Calculations on the product complex of the gas-phase ligand exchange Mo((CH3)3CN)2Cl2 + AlH3 → MoH((CH3)3CN)2Cl + AlH2Cl (singlet state) with ωB97X-D3(BJ) yield a MBO(N–Al) for the additional bond between reactants 1 and 2 of 0.66 and a Hirshfeld charge of the first reactant fragment of 0.02 e.